Computed values

compound	symmetry	system	functional	result
SbTeBr	P3m1	on the lattice of SbSeBr	DFT-LDA	computed bandgap 0.3 eV
PtIr2NiGe4	Pm	-	r2SCAN+rVV10	electronic density of states near the Fermi level (within about 0.2 eV) 0.191 states/eV per atom